Simulation summary

r2SCAN run on MgHgS2 (P-4m2), -1% uniaxial strain along [100] finished: calculated band gap = 1.5 eV